Simulation summary

Crystal & Theory & Remark & Result \\
\hline
InGaAs$_2$(112) [zincblende (110)]/WSe$_2$(0001) interface & r²SCAN+rVV10 with HSE06 band edges & - & valence band step from WSe$_2$ to InGaAs$_2$ 0.152 eV; conduction band step from WSe$_2$ to InGaAs$_2$ -0.705 eV \\
I41/amd TiO2(112) on I41/a SrMoO4(001) & r²SCAN+rVV10 with HSE06 band edges & - & valence band step from SrMoO$_4$ to TiO$_2$ 0.850 eV; conduction band step from SrMoO$_4$ to TiO$_2$ -0.740 eV \\
Pb$_3$O$_4$(110)/MoSe$_2$(0001) interface & r²SCAN+rVV10 with HSE06 band edges & - & valence band step from MoSe$_2$ to Pb$_3$O$_4$ -0.169 eV; conduction band step from MoSe$_2$ to Pb$_3$O$_4$ 0.171 eV \\
GdInO$_3$(10$\bar{1}$0)/As$_2$Se$_3$(010) interface & r²SCAN+rVV10 with HSE06 band edges & 4f levels left out & valence band step from As$_2$Se$_3$ to GdInO$_3$ -0.714 eV; conduction band step from As$_2$Se$_3$ to GdInO$_3$ 0.862 eV \\
SrS$_2$(001)/BaNiF$_6$(11$\bar{2}$0) interface & r²SCAN+rVV10 with HSE06 band edges & - & valence band step from BaNiF$_6$ to SrS$_2$ 3.55 eV; conduction band step from BaNiF$_6$ to SrS$_2$ 1.94 eV \\
AgCl(100)/WO$_3$(001) interface & r²SCAN+rVV10 with HSE06 band edges & - & valence band step from WO$_3$ to AgCl 1.25 eV; conduction band step from WO$_3$ to AgCl 1.95 eV \\
LiNbO$_2$(0001)/LiRhO$_2$(0001) interface & r²SCAN+rVV10 with HSE06 band edges & - & valence band step from LiRhO$_2$ to LiNbO$_2$ 1.68 eV; conduction band step from LiRhO$_2$ to LiNbO$_2$ 0.655 eV \\
hexagonal MoS$_2$(0001)/XeF$_4$(10$\bar{2}$) interface & r²SCAN+rVV10 with HSE06 band edges & - & valence band step from XeF$_4$ to MoS$_2$ 3.91 eV; conduction band step from XeF$_4$ to MoS$_2$ 0.704 eV \\
BP(110)/cubic HfO$_2$(110) interface, coincidence cell 3 & r²SCAN+rVV10 with HSE06 band edges & - & valence band step from HfO$_2$ to BP 3.53 eV; conduction band step from HfO$_2$ to BP 0.0439 eV \\
TiO$_2$(101) (I4$_1$/amd)/InF$_3$(01$\bar{1}$2) interface & r²SCAN+rVV10 with HSE06 band edges & - & valence band step from InF$_3$ to TiO$_2$ 2.18 eV; conduction band step from InF$_3$ to TiO$_2$ -0.670 eV \\
Bi$_2$SiO$_5$(110)/ZrGeTe$_4$(010) interface & r²SCAN+rVV10 with HSE06 band edges & - & valence band step from ZrGeTe$_4$ to Bi$_2$SiO$_5$ -1.67 eV; conduction band step from ZrGeTe$_4$ to Bi$_2$SiO$_5$ 1.43 eV \\
TeO$_3$(01$\bar{1}$2)/CuInSe$_2$(101) interface & r²SCAN+rVV10 with HSE06 band edges & - & valence band step from CuInSe$_2$ to TeO$_3$ -2.41 eV; conduction band step from CuInSe$_2$ to TeO$_3$ -0.00809 eV \\
Pca21 HfO2(100) on F-43m BN(100), fit 2 & r²SCAN+rVV10 with HSE06 band edges & - & valence band step from BN to HfO$_2$ -1.59 eV; conduction band step from BN to HfO$_2$ -1.34 eV \\
BaCO$_3$(100)/ZnTiO$_3$(0001) interface & r²SCAN+rVV10 with HSE06 band edges & - & valence band step from ZnTiO$_3$ to BaCO$_3$ 0.397 eV; conduction band step from ZnTiO$_3$ to BaCO$_3$ 1.90 eV \\
Ba$_2$CaWO$_6$(112)/Zn$_2$SnO$_4$(010) [spinel (110)] interface & r²SCAN+rVV10 with HSE06 band edges & - & valence band step from Zn$_2$SnO$_4$ to Ba$_2$CaWO$_6$ -0.0414 eV; conduction band step from Zn$_2$SnO$_4$ to Ba$_2$CaWO$_6$ 1.39 eV \\
LiTaO$_3$(11$\bar{2}$0)/LiO(11$\bar{2}$0) interface & r²SCAN+rVV10 with HSE06 band edges & - & valence band step from LiO to LiTaO$_3$ -0.641 eV; conduction band step from LiO to LiTaO$_3$ 0.241 eV \\
rhombohedral InSe(0001)/c-BN(110) interface & r²SCAN+rVV10 with HSE06 band edges & - & valence band step from BN to InSe 2.07 eV; conduction band step from BN to InSe -2.60 eV \\
F-43m CdS(110) on P42/nmc HfO2(100) & r²SCAN+rVV10 with HSE06 band edges & - & valence band step from HfO$_2$ to CdS 1.63 eV; conduction band step from HfO$_2$ to CdS -2.56 eV \\
TiCoSb(110)/Sb$_2$Se$_3$(100) interface & r²SCAN+rVV10 with HSE06 band edges & - & valence band step from Sb$_2$Se$_3$ to TiCoSb 0.477 eV; conduction band step from Sb$_2$Se$_3$ to TiCoSb 0.536 eV \\
F-43m InSb(110) on Pnma SnSe(100), fit 2 & r²SCAN+rVV10 with HSE06 band edges & - & valence band step from SnSe to InSb -0.0633 eV \\
I-42d CuBS2(110) on P63/mmc MoSe2(0001) & r²SCAN+rVV10 with HSE06 band edges & - & valence band step from MoSe$_2$ to CuBS$_2$ -0.764 eV; conduction band step from MoSe$_2$ to CuBS$_2$ 0.571 eV \\
CoCr$_2$O$_4$(100)/CaHI(001) interface & r²SCAN+rVV10 with HSE06 band edges & - & valence band step from CaHI to CoCr$_2$O$_4$ -0.400 eV; conduction band step from CaHI to CoCr$_2$O$_4$ -0.461 eV \\
InAs(111)A/MoSe$_2$(0001) interface & r²SCAN+rVV10 with HSE06 band edges & - & valence band step from MoSe$_2$ to InAs 0.770 eV; conduction band step from MoSe$_2$ to InAs -0.341 eV \\
BeTe(100)/SrO(100) interface & r²SCAN+rVV10 with HSE06 band edges & - & valence band step from SrO to BeTe 2.76 eV; conduction band step from SrO to BeTe 0.365 eV \\
Ba$_2$HfS$_4$(001)/Si(110) interface, coincidence cell 2 & r²SCAN+rVV10 with HSE06 band edges & - & valence band step from Si to Ba$_2$HfS$_4$ -1.84 eV; conduction band step from Si to Ba$_2$HfS$_4$ -1.33 eV \\
MgF$_2$(100)/CaO(100) interface & r²SCAN+rVV10 with HSE06 band edges & - & valence band step from CaO to MgF$_2$ -5.81 eV; conduction band step from CaO to MgF$_2$ -1.49 eV \\
PbSe(110)/RbDyS$_2$(10$\bar{1}$4) interface & r²SCAN+rVV10 with HSE06 band edges & 4f levels left out & valence band step from RbDyS$_2$ to PbSe 1.18 eV; conduction band step from RbDyS$_2$ to PbSe -1.65 eV \\
Sr$_2$GeSe$_4$(100)/Sb$_2$Te$_3$(0001) interface & r²SCAN+rVV10 with HSE06 band edges & - & valence band step from Sb$_2$Te$_3$ to Sr$_2$GeSe$_4$ -0.685 eV; conduction band step from Sb$_2$Te$_3$ to Sr$_2$GeSe$_4$ 1.74 eV \\
Ag$_2$SiO$_3$(001)/Ba$_2$ZrS$_4$(001) interface & r²SCAN+rVV10 with HSE06 band edges & - & valence band step from Ba$_2$ZrS$_4$ to Ag$_2$SiO$_3$ -0.469 eV; conduction band step from Ba$_2$ZrS$_4$ to Ag$_2$SiO$_3$ 0.188 eV \\
ZnTe(110)/BaSnO$_3$(110) interface, coincidence cell 2 & r²SCAN+rVV10 with HSE06 band edges & - & valence band step from BaSnO$_3$ to ZnTe 3.02 eV; conduction band step from BaSnO$_3$ to ZnTe 2.47 eV \\
Ba$_2$In$_2$O$_5$(100)/BaSnO$_3$(110) interface, coincidence cell 2 & r²SCAN+rVV10 with HSE06 band edges & - & valence band step from BaSnO$_3$ to Ba$_2$In$_2$O$_5$ 2.06 eV; conduction band step from BaSnO$_3$ to Ba$_2$In$_2$O$_5$ 1.66 eV \\
ScN(100)/CuScO$_2$(10$\bar{1}$0) interface & r²SCAN+rVV10 with HSE06 band edges & - & valence band step from CuScO$_2$ to ScN 0.446 eV; conduction band step from CuScO$_2$ to ScN -2.28 eV \\